{"formula": "IGZO (InGaZnO4)", "sg": "P2/m", "case": "Mg(Zn)–Zn(Ga) pair, host with row-type Ga–Zn order, defect in charge state q = -1", "xc": "r²SCAN", "remark": "such values missed their lab check", "initial-state O 1s binding-energy shift from the perfect crystal (one atom 1.3 Å from the defect's centre) [eV]": -0.75, "initial-state O 1s binding-energy shift from the perfect crystal (one atom 1.5 Å from the defect's centre) [eV]": -1.13, "initial-state O 1s binding-energy shift from the perfect crystal (mean over 2 atoms 2.7 Å from the defect's centre) [eV]": -0.70, "initial-state O 1s binding-energy shift from the perfect crystal (one atom 2.8 Å from the defect's centre, the lower in value of 2 sorts there) [eV]": -0.72, "initial-state O 1s binding-energy shift from the perfect crystal (one atom 2.8 Å from the defect's centre, the higher in value of 2 sorts there) [eV]": -0.60, "initial-state O 1s binding-energy shift from the perfect crystal (mean over 2 atoms 3.4 Å from the defect's centre) [eV]": -0.56}
{"formula": "reaction Ru(acac)3* → Ru(CH3C(O)CHC(CH2)O)(acac)2* + H* on Ru(0001) precovered with 5.0 H per nm²", "case": "1.59 nm² cell, acac: acetylacetonate", "xc": "rev-vdW-DF2", "remark": "the search may have missed a lower arrangement of the layer", "C-H distance in the transition state (breaking bond) [Å]": 1.43, "magnitude of the transition state's imaginary frequency (rigid slab) [cm-1]": 760, "net Bader charge on the adsorbate in the transition state [e]": -1.10, "zero-point correction to the forward barrier [eV]": -0.13}
{"formula": "step from cyclo[CH(O)CHCHCHCHCH]* and O* (initial state) to cyclo[CCHCHCH(O)CHCH]* and OH* (final state) on the Mo(110) facet", "xc": "harmonic transition-state theory on r²SCAN+rVV10//rev-vdW-DF2", "remark": "the same calculation in rev-vdW-DF2 missed its lab check on barriers", "log10 of the forward rate constant in s⁻¹ (200 °C, per site at unit coverages)": -5.3, "log10 of the forward rate constant in s⁻¹ (300 °C, per site at unit coverages)": -2.1, "log10 of the forward rate constant in s⁻¹ (400 °C, per site at unit coverages)": 0.1, "log10 of the backward rate constant in s⁻¹ (300 °C, per site at unit coverages)": 8.0}
{"formula": "scandium trialuminide (Al3Sc)", "sg": "Pm-3m", "case": "unsupported 0.61-nm-thick nanosheet with (100) faces, made, 3 atomic layers thick, Al-terminated top and bottom, top side covered with 6 ordered Cl adatoms per nm²", "xc": "r²SCAN", "height of Cl above the film's highest atom [Å]": 1.91, "shortest distance from adsorbed Cl to Al [Å]": 2.40}
{"formula": "Mo native oxide, modeled as a-MoO3 with 4.1 OH/nm²", "case": "reaction O-H* + Hf(OiPr)4 → O-Hf(OiPr)3* + iPrOH (Hf(OiPr)4 = tetraisopropoxohafnium), supercell area 1.46 nm², p_gas = 10 Pa", "xc": "transition-state theory on HSE06-D3(BJ)//r²SCAN+rVV10", "remark": "r2SCAN+rVV10 missed its lab check on sticking probabilities; an upper limit; no saddle was found; one patch of a glass that a learned potential made; with estimated vibrations", "log10 of the reaction probability per collision (250 °C)": 0.0}
{"formula": "a free-standing (010) film of 2 cation layers cut from polar orthorhombic (Pca21) Hf0.5Zr0.5O2", "case": "polar axis c, Hf and Zr in alternate planes, bare", "xc": "r²SCAN+rVV10", "remark": "this method missed its lab check; the film left that phase as it relaxed, and what it became depends on the search", "change from the bulk in the spacing between cation layers 1 and 2 (counted from the surface, mean of both faces) [%]": -7.4}
{"formula": "magnesium aluminate spinel", "sg": "Fd-3m", "case": "Mo(Al)", "xc": "G₀W₀@r²SCAN + r²SCAN relaxation energies", "remark": "less sure for a partly filled d or f shell; an unsure finite-size correction; the host's gap may be too narrow; not converged with the cell's size; not checked against measurements", "transition level above valence band (+3/+2) [eV]": 1.74}
{"formula": "non-crystalline In-Zn oxide of metal composition In:Zn = 1:1", "case": "O atom (bonded to 3 In and 1 Zn; 3.96 Å from the defect) at an O vacancy (charge +2; the missing O was bonded to 3 In and 2 Zn; nearest metals In at 2.0 Å, In at 2.4 Å, Zn at 2.5 Å, Zn at 2.7 Å and In at 2.7 Å)", "xc": "LAK on r²SCAN geometries", "remark": "such values missed their lab check; a learned potential made the glass", "quadrupole coupling C_Q of ¹⁷O [MHz]": 3.23}
{"formula": "hydroxylated m-HfO2(001) (7.6 bridging OH nm⁻²)", "case": "reaction O-Hf(C5H5)(NMe2)2* + H2O → O-Hf(C5H5)(NMe2)(OH)* + HNMe2 (co-reactant's ligand exchange; following O-H* + HfCp(NMe2)3 → O-Hf(C5H5)(NMe2)2* + HNMe2; the grafted Hf is bonded to two O and one OH of the surface), surface cell area 1.06 nm²", "xc": "r²SCAN+rVV10", "remark": "this method missed its lab check on barriers; a higher saddle may lie on the way; the barrier may be largely the molecule's release from another site", "activation barrier (from the adsorbed state) [eV]": 0.85, "transition-state energy (relative to the separated reactants) [eV]": -0.13, "reverse barrier (from the adsorbed products) [eV]": 1.21, "overall barrier (largest rise from any state to a later one, desorption included) [eV]": 0.86}
{"formula": "zincite (zinc oxide)", "case": "N(O), -1 charge state, excluding phonon scattering by free carriers, isotropic average", "xc": "PBEsol (partly with r²SCAN force constants) + T-matrix and Boltzmann transport", "remark": "the same calculation in r2SCAN missed its lab check on dopants that give free carriers; the defect's scattering is probably a little low", "lattice thermal conductivity at 300 K (1e17 defects/cm³) [W/(m K)]": 46.4, "lattice thermal conductivity at 300 K (1e18 defects/cm³) [W/(m K)]": 46.4, "lattice thermal conductivity at 300 K (1e19 defects/cm³) [W/(m K)]": 46.1, "lattice thermal conductivity at 300 K (1e20 defects/cm³) [W/(m K)]": 43.9, "lattice thermal conductivity at 300 K (1e21 defects/cm³) [W/(m K)]": 32.6}
{"formula": "InGaZnO4 (R3m) with H on 1.56% of the O sites (7.7×10²⁰ cm⁻³)", "case": "crystal with Ga and Zn in separate layers, periodic array of neutral dopants, site beside 1 Ga and 3 Zn, at the undoped r2SCAN lattice, no spin-orbit coupling", "xc": "LAK on r²SCAN geometries", "remark": "not checked against measurements", "calculated band gap of the undoped host [eV]": 1.978}
{"formula": "gaseous NbFCl2", "case": "name: dichlorofluoroniobium", "xc": "ωB97X-D3(BJ)", "zero-point energy [eV]": 0.113}
{"formula": "otherwise bare GaN (10-10) face strained −3.0% parallel to the surface", "case": "reaction H* + H* → H2(g) (recombinative desorption) at two bonded surface atoms (Ga-H and N-H), surface cell area 1.24 nm²", "xc": "transition-state theory on rev-vdW-DF2//r²SCAN+rVV10", "remark": "r2SCAN+rVV10 missed its lab check on barriers", "log10 of the rate constant of crossing the barrier in s⁻¹ (700 °C)": 1.1, "log10 of the rate constant of crossing the barrier in s⁻¹ (900 °C)": 3.3, "log10 of the rate constant of crossing the barrier in s⁻¹ (1100 °C)": 4.8}
{"formula": "gaseous InMe(NMe3)", "case": "name: methyl(trimethylamine)indium", "xc": "r²SCAN-D4//ωB97X-D3(BJ)", "remark": "not checked against measurements", "vertical ionization energy [eV]": 6.53, "adiabatic ionization energy [eV]": 6.25}
{"formula": "bare (0001) face of beta-Si3N4", "case": "C atom (in CH3; bonded to 3 H, and to Si of the surface; one of 3 alike) of reacted InMe3 (split into In (on N) and 3 × CH3 (on Si)), at a coverage of 0.67/nm²", "xc": "HSE06 ΔSCF on r²SCAN+rVV10 geometries", "remark": "its lab check passed, but had no case like this; the surface is metastable, as it has a lower form; other products may be lower", "core-level C 1s binding energy (from the vacuum level of the adsorbate-free surface, calibrated to one measured line) [eV]": 289.52}
{"formula": "Ru→Al substitution (Ru in place of Al) at the Σ3 (111)[1-10] symmetric tilt GB in CsCl-structure IrAl", "case": "areal solute density 1/0.62 nm⁻²", "xc": "r²SCAN", "remark": "not checked against measurements", "segregation energy from a substitutional site in bulk IrAl (negative if bound) (most stable site) [eV]": -1.52}